DFT results

Crystal & Space group & System & Functional & Remark & Isotropic ¹⁷O HFCC [MHz] & ¹⁷O dipolar hyperfine coupling T (A∥ = a_iso + 2T) [MHz] \\
\hline
monoclinic HfO2 & P21/c & C on O's site next to Sc on Hf's site, charge +1, spin 1, on the O site with 3 Hf at a mean 2.08 Å, about C1 symmetry, nucleus: O with 4 Hf at 2.16 to 2.29 Å, 2.65 Å from the atom with the most spin & r2SCAN on HSE06 geometries & the ground state is unsure; in a test radical the isotropic part was over 25% off the all-electron value & -5.49 & -2.11 \\